Simulation summary

Calculations on La on Zr's site next to Y on Zr's site in ZrSiO4 in I41/amd (in its lowest form at each charge) with HSE (remark: not checked against measurements) yield a transition level above valence band (0/-1) of 0.46 eV, a pressure coefficient of the transition level's height above the valence band (0/-1) of -3 meV/GPa and a pressure coefficient of the transition level's depth below the conduction band (0/-1) of 31 meV/GPa. With r2SCAN on r2SCAN+rVV10 geometries, we obtain for a C atom (in C2H5Zn; bonded to 3 H and C) of the adsorbed product of the step ZnEt2 → ZnEt* + Et* on pristine Co(0001) (θ = 1.19 nm⁻²) (remark: the product may have lower forms; the hole is probably overscreened in this small cell; a charge-transfer final state, so the main line may lie higher) a Bader charge of C (with the core hole, counting its charge) of -1.08 e and an adsorbate's gain of Bader electrons with the core hole (which overstates the charge transfer) of 0.60. With ωB97X-D3(BJ), we obtain for the reaction of Mo(NH<sub>2</sub>)F<sub>5</sub> with NH<sub>3</sub> to form Mo(NH<sub>2</sub>)<sub>2</sub>F<sub>4</sub> and HF in the gas phase a Mo-N distance (new bond in the first product) of 1.92 Å, a Mo-N Mayer bond order (new bond in the first product) of 1.33, a Hirshfeld charge on the Mo in the first product of 1.01 e, a H-F distance (new bond in the second product) of 0.93 Å and a H-F Mayer bond order (new bond in the second product) of 0.97. Calculations on Fe_2 on H-terminated Si(100)-(2×1), one H per dimer atom (best structure found, including reacted configurations) with r2SCAN+rVV10 (remark: an atom lies within the surface; the lowest form lies wholly beneath the top layer; it reacts with the surface, and a lower structure may well be missing) yield a shortest Fe-Fe distance within the cluster of 2.46 Å, a shortest distance to a surface Si atom of 2.35 Å, a net Hirshfeld spin moment on the cluster of 3.8 μB and an adhesion energy against the free cluster frozen in this shape (positive if bound) of 4.96 eV.